crystal & symmetry & functional & volume per atom [A^3/atom] \\
\hline
ordered Ga0.5Al0.5As & P3m1, trigonal & r²SCAN+rVV10 & 22.6 \\